monoclinic HfO2 [P21/c], Rh on Hf's site, net spin 0 μB at charge -3 and 1 μB at charge -4, in a metastable form at charge -3 by HSE06 (remark: a lower electronic state was found; one charge is never the lowest (negative U); the host also self-traps holes; such energies were too low in their lab check) -> E$_{em}$ for hole capture at q = -4 (vertical, if radiative) 3.38 eV